First-principles data

We ran rev-vdW-DF2 on Si₂H₆ adsorbed on Co/Si-terminated CoSi(100) precovered with 0.6 iPr-dad per nm² (1.56 nm² cell, iPr-dad: 1,4-diisopropyl-1,4-diazabutadiene) (remark: it may split as it lands) and found that its shortest bond from adsorbate Si to surface Co is 2.31 Å, its shortest bond from adsorbate H to surface Co is 1.52 Å, its longest Si-H bond length within the adsorbate is 1.84 Å and its Si-Si bond length within the adsorbate is 2.42 Å.